{"formula": "underdense amorphous InGaZnO4 of density 4.75 g/cm³", "case": "O atom (bonded to 2 In and 2 Zn; 3.22 Å from the defect) at an O vacancy holding one H (charge +1; as H on metal; the missing O was bonded to 2 In and 1 Zn; nearest metals In at 1.7 Å, In at 2.4 Å, Ga at 3.1 Å, Zn at 3.3 Å and In at 3.6 Å)", "xc": "LAK on r²SCAN geometries", "remark": "such values missed their lab check; a learned potential made the glass", "¹⁷O quadrupolar coupling constant C_Q [MHz]": 2.62}